Task: estimate the DFT-r2SCAN result for a neutral lithium interstitial (Li_i) in tetragonal SnO (-0.75% biaxial (001) strain, 32-atom supercell, O-rich conditions) (remark: doubtful: it includes the strain energy of another functional's geometry).
Answer: defect formation enthalpy ΔHf 0.47 eV

Q: What does DFT-PBEsol give for the (110) surface of chalcopyrite ZnSnP2 in I-42d (4.0 Å film)?
A: The E_surf is 0.67 J/m2.